DFT results

At the r²SCAN level, the silicon–vacancy complex (SiAs–VGa) in GaAs (charge -2, C3v symmetry) shows a mean distance from Si to 3 Ga neighbours (for the defect's Si, 64-site cell, one k-point) of 2.397 Å and a net spin moment of 0 μB.